Simulation summary

Task: estimate the r2SCAN+U and HSE06 result for SrZnMn(PO$_4$)$_2$ [P$\bar{1}$].
Answer: static k value 9.1

Task: estimate the HSE06 hybrid DFT result for Sr$_4$ScMoO$_8$ [P2/m].
Answer: high-frequency relative permittivity 4.10, RI 2.03, double refraction 0.031, sub-gap reflectivity R 0.115 and clamped-ion polarisability 24.5 Å³ per formula unit

Q: What does r2SCAN meta-GGA give for columbite-type ZnV$_2$O$_6$?
A: The mean vibrational wavenumber of the Zn sublattice is 162 cm-1, the mean vibrational wavenumber of the V sublattice is 353 cm-1 and the mean vibrational wavenumber of the O sublattice is 456 cm-1.

Q: What does r2SCAN meta-GGA give for Zn$_8$TeSe$_7$ [F$\bar{4}$3m] (600 K)?
A: The median phonon MFP for thermal transport is 73 nm, the median group velocity of heat-carrying phonons is 2.1 km s⁻¹ and the median relaxation time of heat-carrying phonons is 27 ps.

Q: What does r2SCAN meta-GGA give for LiLa(CN$_2$)$_2$ [P2$_1$/m]?
A: The 1D u$_{rms}$(Li) at 298 K is 0.120 angstrom, the 1D u$_{rms}$(La) at 298 K is 0.082 angstrom, the 1D u$_{rms}$(C) at 298 K is 0.092 angstrom and the 1D u$_{rms}$(N) at 298 K is 0.105 angstrom.

Q: What does r2SCAN+SOC give for CaIr2P2 [P3221] (remark: The undoped crystal's own electrons and holes change the coefficient by 10 μV/K or more up to 10¹⁸ per cm³ at 300 K, up to 10²⁰ at 600 K and up to 10²⁰ at 900 K, and the second set's often at heavier doping and lower temperature too. Those values, of which some even have their sign reversed, hang on the gap, and on giving electrons and holes the same relaxation time. r2SCAN usually makes a gap too narrow. HSE06 gives these bands a gap of 0.57 eV)?
A: The S$_{undoped}$(300 K) is -26 μV/K, the S$_{undoped}$(600 K) is -54 μV/K and the S$_{undoped}$(900 K) is -62 μV/K.

Task: estimate the r2SCAN+rVV10 result for Sr$_3$SiO [Imma] (remark: without LO-TO splitting).
Answer: top zone-centre optical mode 360 cm-1

Task: estimate the r2SCAN+SOC result for hole carriers in Zn$_3$WN$_4$ [I$\bar{4}$2m].
Answer: max. power factor/τ (T = 300 K) 26 ×10¹⁰ W/(m K² s), max. power factor/τ (T = 600 K) 57 ×10¹⁰ W/(m K² s) and max. power factor/τ (T = 900 K) 72 ×10¹⁰ W/(m K² s)